GeSi₅C₅Sn (P3m1) / DFT (PBE) / density of states within about 0.4 eV of the Fermi energy: 0.119 states/eV per atom
SrPtGe₃ (I4mm), (100) facet, 6.7 Å slab / PET-OMat-S (machine-learned potential) / surface energy per unit area: 0.67 J/m^2